Calculated properties

Calculations on SnTiMoTe6 (No. 8) with rev-vdW-DF2 yield a density of 6.924 g/cm³, a mean distance to the nearest neighbour of 2.781 Å, a lattice constant a of 14.70 Å, a lattice constant b of 3.733 Å, a lattice constant c of 9.225 Å and a β of the conventional cell of 103.0 °. Calculations on Sr2TiSnO6 (No. 38) with GGA-PBE yield a density of 5.506 g/cm³, a mean distance to the nearest neighbour of 2.089 Å, a lattice constant a of 7.985 Å, a lattice constant b of 5.728 Å, a lattice constant c of 5.773 Å and a mean distance from the Sn site to its 6 nearest neighbours of 2.047 Å. With GGA-PBE, we obtain for ordered Sc0.25Al0.75N (No. 9) a density of 3.267 g/cm³, a mean distance to the nearest neighbour of 1.923 Å, a lattice constant a of 6.476 Å, a lattice constant b of 11.27 Å, a lattice constant c of 6.007 Å and a β of the conventional cell of 122.5 °. With GGA-PBE, we obtain for rock-salt GeS (Fm-3m) a density of 4.331 g/cm³, a mean distance to the nearest neighbour of 2.718 Å, a lattice constant a of 5.435 Å and a mean distance from the S site to its 6 nearest neighbours of 2.718 Å. Measurements on GeS (amorphous) find a density of 3.31 g/cm³ (red-brown form, specific gravity). Calculations on InGa5As3Bi3 (No. 156) with DFT-LDA yield a density of 6.690 g/cm³, a mean distance to the nearest neighbour of 2.550 Å, a lattice constant a of 4.234 Å, a lattice constant c of 21.02 Å and a mean distance from the Bi site to its 4 nearest neighbours of 2.665 Å. Calculations on HgZnTe2 (P63mc) with GGA-PBE yield a density of 6.534 g/cm³, a mean distance to the nearest neighbour of 2.731 Å, a lattice constant a of 4.533 Å, a lattice constant c of 14.88 Å and a mean distance from the Hg site to its 4 nearest neighbours of 2.846 Å. Calculations on gadolinium dodecaboride (GdB12) (No. 225) (+2% uniaxial strain along [110]) with GGA-PBEsol yield a density of 4.500 g/cm³, a mean distance to the nearest neighbour of 1.808 Å, a shortest distance from B to its first shell of neighbours of 1.707 Å, a longest distance from B to its first shell of neighbours of 1.809 Å and a mean transverse strain of -0.267 %. As measured, unstrained GdB12 (cubic, Fm-3m) has a density of 4.475 g/cm³ (theoretical density). Calculations on ordered WS0.5Se1.5 (No. 156) with PBE+D3(BJ) yield a density of 9.171 g/cm³, a mean distance to the nearest neighbour of 2.494 Å, a lattice constant a of 3.247 Å, a lattice constant c of 12.62 Å and a mean distance from the W site to its 6 nearest neighbours of 2.504 Å. With GGA-PBEsol, we obtain for Ba2HgO3 (No. 15) a density of 7.638 g/cm³, a mean distance to the nearest neighbour of 2.320 Å, a lattice constant a of 6.095 Å, a lattice constant b of 11.80 Å, a lattice constant c of 12.69 Å and a β of the conventional cell of 94.50 °. With r²SCAN, we obtain for Zr4SSe7 (C2) a density of 3.897 g/cm³, a mean distance to the nearest neighbour of 2.506 Å, a lattice constant a of 12.63 Å, a lattice constant b of 6.044 Å, a lattice constant c of 12.05 Å and a β of the conventional cell of 118.4 °. With GGA-PBEsol, we obtain for TaWN2 (No. 25) a density of 15.74 g/cm³, a mean distance to the nearest neighbour of 2.197 Å, a lattice constant a of 2.866 Å, a lattice constant b of 2.891 Å, a lattice constant c of 5.003 Å and a mean distance from the Ta site to its 6 nearest neighbours of 2.203 Å. With GGA-PBE, we obtain for C3Ge2Si (No. 156) a density of 4.985 g/cm³, a mean distance to the nearest neighbour of 1.938 Å, a lattice constant a of 3.203 Å, a lattice constant c of 7.850 Å and a mean distance from the C site to its 4 nearest neighbours of 1.962 Å. With GGA-PBE, we obtain for ordered SrAgAs0.5Sb0.5 (No. 187) a density of 5.942 g/cm³, a mean distance to the nearest neighbour of 2.947 Å, a lattice constant a of 4.700 Å, a lattice constant c of 8.584 Å and a mean distance from the Sb site to its 3 nearest neighbours of 2.714 Å. Calculations on Ga2Ge2Te5 (No. 164) with rVV10 yield a density of 5.965 g/cm³, a mean distance to the nearest neighbour of 2.887 Å, a lattice constant a of 4.207 Å, a lattice constant c of 16.76 Å and a mean distance from the Ga site to its 6 nearest neighbours of 2.978 Å. Calculations on ordered Ge0.5Si0.5C (No. 186) with GGA-PBE yield a density of 4.572 g/cm³, a mean distance to the nearest neighbour of 1.920 Å, a lattice constant a of 3.170 Å, a lattice constant c of 10.41 Å and a mean distance from the Ge site to its 4 nearest neighbours of 1.971 Å. Calculations on TaAs (P63/mmc) with GGA-PBE yield a density of 12.10 g/cm³, a mean distance to the nearest neighbour of 2.636 Å, a lattice constant a of 3.385 Å, a lattice constant c of 7.078 Å and a mean distance from the As site to its 6 nearest neighbours of 2.636 Å.